Computed values

MoTi2Ge6 in C222 was studied in SevenNet-l3i5 (machine-learned potential), where its mean atomic volume equals 16 Å^3/atom.
In4AgCuNi6 in I4/mmm was studied in AM05, where its mean atomic volume equals 14 Å^3/atom.
Within BEEF-vdW, Ti7Te in Fm-3m (at a pressure of 6 GPa) is found to have a mean atomic volume of 17 Å^3/atom.
Within PET-OMat-S (machine-learned potential), Pb2Nb3Ti3 in R32 is found to have a mean atomic volume of 19 Å^3/atom.